Calculated properties

Calculations on gaseous Mo(MeCp)(CO)(NO)⁺ (doublet, cation of: carbonyl(methylcyclopentadienyl)(nitrosyl)molybdenum) with ωB97X-D3(BJ) yield a Hirshfeld spin on the bound CO of 0.13 and a Hirshfeld spin population on the nitrosyl ligand of -0.32.

With ωB97X-D3(BJ), we obtain for gaseous HfF4(CO)⁻ (doublet, anion of: carbonyltetrafluorohafnium) a Hirshfeld spin on the bound CO of 0.71.

Calculations on gaseous CoCp(CO)(NH3)⁺ (doublet, cation of: ammine(carbonyl)(cyclopentadienyl)cobalt) with ωB97X-D3(BJ) yield a Hirshfeld spin on the bound CO of 0.00 and a Hirshfeld ρ_spin(NH3) of 0.01.

With ωB97X-D3(BJ), we obtain for gaseous CoCp(CO)(N2)⁺ (doublet, cation of: carbonyl(cyclopentadienyl)(dinitrogen)cobalt) a Hirshfeld spin on the bound CO of 0.01 and a Hirshfeld spin population on the dinitrogen ligand of 0.01.